Calculated properties

the reaction (CH3)3CNH2* → CH3C(CH2)(CH3)NH2* + H* on Mo(110) precovered with 3.6 N(CH3)2 per nm² (1.12 nm² cell) was studied in harmonic transition-state theory on RPBE//rev-vdW-DF2 (remark: the layer rearranges into a higher form than its reference, and a lower one may exist; may be too fast, as any rise to the separated fragments isn't counted; the reactant is unbound in this method, so this means little), where its lg(k_fwd/s⁻¹) at 200 °C equals 2.2, its lg(k_fwd/s⁻¹) at 300 °C equals 4.0 and its lg(k_fwd/s⁻¹) at 400 °C equals 5.2. Within PBEsol, the band of the bend of SiH bonded to two N and O (the higher in wavenumber of 2 such; one mode per cell) at the reacting site after the step Hf-O-H* + SiH(NMe2)3 → Hf-O-SiH(NMe2)2* + HNMe2 (earlier: HfCl4 binds at O-H and loses Cl as HCl, then H2O replaces the grafted group's Cl with OH, releasing HCl (three times)) on α-cristobalite SiO2(101) with 4.9 single silanols per nm² (1.6 nm² cell) (remark: not checked against measurements; the product may have lower forms) is found to have an infrared intensity I_⊥ (per cell, field perpendicular to the surface plane) of 6.2 km/mol. Within r2SCAN+rVV10 on rescaled r2SCAN geometries, an I interstitial defect (I_i) in titanium trialuminide (TiAl3) (space group I4/mmm, tetragonal) (I on the Al site with the host atom pushed off it, p(HI) = p(H2) = 1 bar, assuming no compound formation) (remark: not checked against measurements; the lowest interstitial has a host atom off its site, which may take a high barrier to reach; a lower, broken-up form of the interstitial isn't counted) is found to have a log10 of the iodine solubility (atoms per host atom) at 100 °C of -73.2, a log10 of the iodine solubility (atoms per host atom) at 400 °C of -42.9 and a log10 of the iodine solubility (atoms per host atom) at 800 °C of -28.8. the reaction RuOF4* → RuF4* + O* on Ru(0001) precovered with 11.8 Si per nm² (1.02 nm² cell) was studied in r2SCAN+rVV10//rev-vdW-DF2 (remark: the same calculation in rev-vdW-DF2 missed its lab check on clean surfaces' barriers; the surface itself rearranges; an adsorbed state may be short-lived; it may split as it lands; the layer has a lower arrangement that the search missed; no saddle was found on the path; further bonds break past the saddle), where its maximum energy along the proposed reaction path, relative to the adsorbed reactant equals 0.00 eV. The reaction Si-O + HCl → Si-Cl + H-O of one molecule with one Si-O bond in a-SiO_x with x = 1.75 (simulation cell: Si40O70) (scission of a representative 1.63 Å bond, with 4 O around the attacked silicon and 2 Si subtending 137° at the leaving oxygen) was studied in PBE0-D3(BJ) on r2SCAN+rVV10 geometries (remark: not checked against measurements; the glass is a bond-switching model), where its energy of the unreacted molecule adjacent to the bond vs. the isolated molecule and guest-free glass equals -0.23 eV. N incorporated on the O sublattice paired with Nb incorporated on the Hf sublattice (N_O–Nb_Hf) in monoclinic hafnia (charge 0, on the O site with 4 Hf at 2.14 to 2.25 Å, atom: Nb with 1 N at 1.94 Å and 6 O at 1.98 to 2.24 Å, part of the defect) was studied in r2SCAN, where its net Bader charge on Nb in the ground state equals 2.72 e. the gas-phase dissociative electron attachment e⁻ + SbCl2(NEt2) → SbCl2 + NEt2⁻ was studied in PBE0-D3(BJ)//ωB97X-D3(BJ) (remark: not checked against measurements), where its minimum energy thermochemically required for the reaction at 0 K equals 1.70 eV. Within HSE06, a C atom (bonded to 3 C at 1.51 to 1.53 Å; 0.5 Å from the defect's centre; 5.7 Å into the 4H-SiC from the interface) at a Si vacancy (charge +2; 5.3 Å into the 4H-SiC from the interface) in a stack of SiO2 on a 4H-SiC(11-20) substrate (remark: one small model of the interface; atoms move off their sites) is found to have a net charge on C from ground-state IAO population analysis of 0.17 e. Within LAK on r2SCAN geometries, an O atom (bonded to 3 Ga; 3.90 Å from the defect) at an O vacancy holding one H (charge -1; as H on metal; the missing O was bonded to 1 In and 2 Ga; nearest metals Ga at 1.4 Å, Ga at 1.6 Å, In at 2.4 Å, Ga at 2.8 Å and Ga at 3.4 Å) in amorphous indium gallium oxide with an atomic In:Ga ratio of 1:5 (remark: such values missed their lab check; a learned potential made the glass; metals trap two of the electrons, and in HSE06 such forms are almost never as stable as charge +1) is found to have a C_Q (e²qQ/h) of ¹⁷O of 4.82 MHz. A Zn atom (bonded to 4 O at 1.92 to 1.98 Å) in amorphous gallium zinc oxide with an atomic Ga:Zn ratio of 1:1 (quenched, defect-free, sample ID 8) was studied in LAK on r2SCAN geometries (remark: such values missed their lab check; a learned potential made the glass), where its ⁶⁷Zn quadrupole coupling constant (C_Q) equals 14.2 MHz. Cl-doped HfS2 (P3̅m1), 5.56% Cl_S, 1.7×10²¹ cm⁻³ (bulk layered compound, periodic impurities in the neutral charge state, lattice vectors from r2SCAN+rVV10 before doping, SOC off) was studied in HSE06 on r2SCAN+rVV10 geometries (remark: this method missed its lab check), where its Drude effective mass in the c direction of the dopant-free host with the same number of electrons in rigid bands equals 8.72 m0 and its optical effective mass for E ⊥ c (pure host, rigid bands, equal electron count) equals 0.466 m0. The band of the Si-Si stretch of SiH3 bonded to Si (mixed with the Si-Si stretch of SiH2 bonded to two Si; motion of the slab's own bonds; one mode per cell) at the reacting site after the step Si2H6(g) → Si2H5* + H* (at an adatom and the nearest rest atom (bare Si and bare Si)) on clean Si(111) 2×2 adatom reconstruction (A_cell = 1.5 nm²) was studied in r2SCAN+rVV10 (remark: the product may have lower forms), where its participation of the named motion in the band equals 54 %. a near-interface Ge dangling bond with two Si and one Ge back-bonds at SiO2 on strain-relaxed Si0.5Ge0.5(001) (0.5 Å into the Si0.5Ge0.5 from interface 2, total charge 0, reaction: Ge-H → bare Ge + H in a nearby bond) was studied in r2SCAN (remark: one path at one site in one model; more than one step, with one saddle converged; the same calculation in HSE06 missed its lab check), where its activation energy of the forward reaction equals 2.19 eV. Within HSE06, Cl incorporated on the O sublattice paired with F incorporated on the O sublattice (Cl_O–F_O) in sapphire (aluminum oxide) (charge +1, spin 1/2, about C1 symmetry, nucleus: O with 4 Al at 1.83 to 2.04 Å, 2.04 Å from the atom with the most spin) (remark: this charge is never the stable one) is found to have a net p-electron spin within the atom's projector augmented-wave sphere of 0.048 electrons. amorphous Ir45Ta55 with one added La atom (relaxed from the largest voids, site-averaged) was studied in r2SCAN (remark: a learned potential made the glass), where its net atomic charge of La from Bader analysis, saddle point of the easiest hop equals 1.07 e, its V_B(La) at the TS of the lowest-E_a hop equals 19.3 Å3, its local moment on the La atom at the top of the lowest migration barrier equals 0 μ_B and its distance between La and the closest neighboring atom at the saddle point of the lowest-barrier jump equals 2.70 Å. the Ta-doped Σ7 (321)[-111] symmetric tilt grain boundary of fcc Ir (on Ir sites, solute coverage 3.62 atoms/nm²) was studied in PBEsol+SOC + Landauer transport (remark: the same calculation in r2SCAN missed its lab check on pure metals' clean boundaries; may not be converged), where its solute-induced increase in specific grain boundary resistance equals 0.121 fΩ m², its Sharvin-corrected specific resistance equals 0.864 fΩ m², its 1 − T̄ (T̄ = mean electron transmission probability) equals 62.3 % and its areal Landauer conductance equals 0.7209 ×10¹⁵ S/m². An ordered monolayer of the alcohol C10H5F17O (R-OH → RO* + H*, R = 1H,1H,2H,2H-perfluorodecyl, H* on a surface anion) on bare tetragonal SrTiO3(001), TiO2-ended (coverage 3.3 molecules nm⁻², 1 per surface cell) was studied in BEEF-vdW on rev-vdW-DF2 geometries (remark: this kind of calculation missed its lab check; such changes were mostly too negative), where its work function shift ΔΦ on coating (vacuum-level step, excluding band bending) equals 0.54 eV. Within r2SCAN-D4 on a saddle from the learned potential OrbMol-v2, the gas-phase silylation Ti(CH3)Cl3 + Si2Cl6 → Ti(SiCl3)Cl3 + SiCl3CH3 (remark: not checked against measurements; DFT didn't confirm this saddle) is found to have an electronic energy of the singlet transition state relative to the separated reactants of 190.4 kJ/mol. missing O atom with N added, near the boundary of amorphous Al2O3 on amorphous InGa3Zn2O8 (1.1 Å from interface 1 on the amorphous InGa3Zn2O8 side) was studied in r2SCAN (remark: one site in one model; the glass itself may hold the carrier; includes a wider rearrangement of the stack; an unsure charge correction; its depth differs with its charge; the same calculation in HSE06 missed its lab check), where its ε(+4/+3) − E_VBM, a-InGa3Zn2O8 equals 0.80 eV. An ordered monolayer of the phosphonic acid C18H39O3P (R-PO(OH)2 → RPO3H* + ½ H2, R = octadecyl) on bare θ-TaN(0001), Ta termination (coverage 4.48 molecules nm⁻², 1 per surface cell) was studied in rev-vdW-DF2 (remark: not checked against measurements), where its substrate work function before coating equals 5.30 eV. P on O's site in MgZnO2 (space group Pmc21) (an ordered alloy, on the 2a site with 2 Mg + 2 Zn neighbours at a mean 1.98 Å) was studied in r2SCAN with HSE06 band edges (remark: an unsure finite-size correction; the host's gap may be too narrow; this method missed its lab check), where its (5+/3+) level relative to the valence band maximum equals 1.76 eV, its (5+/3+) level's depth below the conduction band minimum equals 2.11 eV, its (3+/+) level relative to the valence band maximum equals 1.77 eV and its (3+/+) level's depth below the conduction band minimum equals 2.09 eV. Within HISS + one-dimensional multiphonon theory with HSE06 coupling, W incorporated on the In sublattice (W_In) in cubic indium(III) phosphide (space group F-43m, cubic) (total magnetization (μB): 2 for q = +1, 1 for q = 0) (remark: other routes probably dominate; such values missed their lab check badly, and real capture can be far faster) is found to have a σ_n (direct multiphonon, 300 K, q = +1) of 1.6e-21 cm². beryllium- and antimony-doped TiO2 anatase (1 Be and 2 Sb in place of titanium in 16 formula units) (energetically most favorable arrangement found, stress-free cell (P1), referred to ideal anatase axes with a ≤ b, mechanically clamped single-domain response at 0 K) was studied in r2SCAN+rVV10 with PBEsol's Born charges and ε∞ (remark: this method missed its lab check; the cell is polar, so this may be a frozen ferroelectric's response), where its directionally averaged static relative permittivity ε_r equals 36.8, its static κ along the a axis equals 49.9, its static permittivity ε_b equals 38.9 and its static permittivity parallel to the c axis equals 21.7. Na on Ga's site at the threading edge (a-type) dislocation in GaN (space group P63mc) (Burgers vector 1/3⟨11-20⟩, line along [0001], glide plane (1-100), core structure: 5/7 ring, one defect per 10.4 Å of line) was studied in HSE06 on r2SCAN geometries (remark: not checked against measurements), where its most stable charge state at the dislocation core with the Fermi level 51% of the way up the gap equals 1 e, its equilibrium charge state q in the bulk for E_F = E_VBM + 51% of E_g equals -2 e, its ε(+1/0) − E_VBM,bulk at the core equals 1.73 eV, its ε(0/-2) − E_VBM,bulk at the core equals 1.98 eV, its Fermi level above the bulk VBM at which the defect in the bulk changes between charge states +1 and 0 equals 0.51 eV and its Fermi level above the bulk VBM at which the defect in the bulk changes between charge states 0 and -1 equals 0.97 eV.